Computed values

formula	symmetry	case	functional	result
tetragonal Hf2WSi2 (100)	P4/mbm	film thickness 16.5 Å	r²SCAN	average nearest-neighbour interatomic distance 2.550 Å; film thickness t from the outermost nuclear positions 15.33 Å; shortest interatomic distance 2.404 Å
hexagonal PdNi5 (11-20)	P-6m2	film thickness 6.3 Å	vdW-DF-C09	vacuum work function 4.56 eV